Calculated properties

Calculations on LaRh2PdB (space group P4/mmm) with HSE06 yield a computed band gap of 0.0 eV. With TPSS, we obtain for MoPt2 (space group I4/mmm) a density of states within about 0.2 eV of the Fermi level of 0.764 states/eV per atom and a mean Fermi velocity of 2.221 10⁵ m/s.